DFT results

According to HSEsol, Ca₂SbCl [I4₁/amd] has an E_form of -1.67 eV/atom. At the r2SCAN+U level, Y₃Fe₂B₃O₁₂ [Ia-3d] shows an E_form of -2.88 eV/atom. According to HSE, Na₂NiF₆ [P321] has an E_form of -2.27 eV/atom. According to r²SCAN, TiMnPd₂ [I4/mmm] has an E_form of -0.53 eV/atom.